Calculated properties

Formula	Case	Functional	Remark	Apparent activation energy relative to the separated neutral site and gas-phase NH3 [eV]	Energy of the final state with respect to the neutral site plus free NH3 [eV]
regular Si-O bond near the interface of SiO2-covered polar GaN faces	1.3 Å into the amorphous SiO2 from interface 1, the Ga face, (0001), of GaN against SiO2, total charge 0, reaction: Si-O + NH3 → Si-NH2 + H-O	HISS	one path at one site in one model; not checked against measurements	2.07	-1.15